First-principles data

Within r²SCAN+SOC, a neutral copper-site vacancy (5-fold site) in monoclinic RuCu2O5 (space group #12) (32-atom supercell, referenced to the pure elements) (remark: doubtful: it includes the strain energy of another functional's geometry) is found to have an E_f of 1.57 eV.
A neutral Lu vacancy (site 4 of 4) in Sr3Lu4O9 (space group R3) (32-atom cell, from the pure elements) was studied in PBEsol+D3(BJ) (remark: doubtful: it includes the strain energy of another functional's geometry), where its E_f equals 12.39 eV.
Within DFT-HSE06, a neutral Pb-on-Sr antisite in Sr4PbSe5 (space group I4/m) (30-atom cell, from the pure elements) is found to have an E_f of 3.35 eV.
Within DFT-HSE06, a neutral platinum-site vacancy (7-fold site) in rhombohedral Ba3Pt7Cu2 (space group #166) (36-atom supercell, referenced to the pure elements) (remark: doubtful: it includes the strain energy of another functional's geometry) is found to have an E_f of 1.78 eV.
Within SevenNet-l3i5 (machine-learned potential), a neutral tungsten-site vacancy (site 2 of 2) in hexagonal NbW3S6Se2 (space group #187) (36-atom supercell, referenced to the pure elements) (remark: doubtful: it includes the strain energy of another functional's geometry) is found to have an E_f of 4.65 eV.
Within DFT-r2SCAN, neutral interstitial hydrogen in triclinic SrZn3Ga9 (space group #2) (26-atom supercell, referenced to the pure elements) is found to have an E_f of 0.34 eV.
Within DFT-PBEsol, a neutral Mo vacancy in W2MoCo3 (space group Pmm2) (36-atom cell, from the pure elements) is found to have an E_f of 2.15 eV.
Within DFT-r2SCAN, a neutral zirconium-site vacancy in tetragonal Zr2Ti2CrN5 (space group #139) (50-atom supercell, referenced to the pure elements) is found to have an E_f of 3.40 eV.
A neutral silver-site vacancy in tetragonal Au5AgSb (space group #123) (28-atom supercell, referenced to the pure elements) was studied in DFT-r2SCAN, where its E_f equals 0.61 eV.
A neutral Sc-on-In antisite in ScIn (space group P4/mmm) (32-atom cell, Sc-rich) was studied in WC (remark: doubtful: it includes the strain energy of another functional's geometry), where its E_f equals -0.14 eV.
Within DFT-HSE06, a neutral oxygen-site vacancy (3-fold site) in monoclinic KH3O2 (space group #14) (24-atom supercell, referenced to the pure elements) is found to have an E_f of 3.84 eV.
A neutral sulfur-site vacancy (site 2 of 3) in monoclinic Ti2Pt2S3Se5 (space group #6) (24-atom supercell, referenced to the pure elements) was studied in BEEF-vdW (remark: doubtful: it includes the strain energy of another functional's geometry), where its E_f equals 1.42 eV.
Within DFT-HSE06, a neutral barium interstitial in tetragonal Ba2Zn3Ga4Sn (space group #115) (30-atom supercell, referenced to the pure elements) (remark: doubtful: it includes the strain energy of another functional's geometry) is found to have an E_f of 2.89 eV.
Within DFT-r2SCAN, a neutral Ir vacancy (site 1 of 5) in ScHf3Ir12 (space group P4/mmm) (32-atom cell, from the pure elements) is found to have an E_f of 2.68 eV.
Within PET-OMAD-S (machine-learned potential), a neutral rhodium-site vacancy in tetragonal Rh2PdSn (space group #139) (32-atom supercell, referenced to the pure elements) is found to have an E_f of 0.56 eV.
Within DFT-PBEsol, neutral interstitial nitrogen in hexagonal LaRh6Ge4 (space group #187) (33-atom supercell, referenced to the pure elements) is found to have an E_f of 2.03 eV.